First-principles data

N at the Σ3 (111)[1-10] symmetric tilt grain boundary of bcc Mo, one solute atom per 0.69 nm² | DFT-r2SCAN (remark: not checked against measurements) | free surface segregation energy E_seg (bulk Mo interstitial reference, most stable site on either fracture surface, exothermic negative) -2.21 eV